monoclinic Ti4V2O13 (C2/m)
functional: hybrid DFT (HSE06)
theoretical band gap: 3.26 eV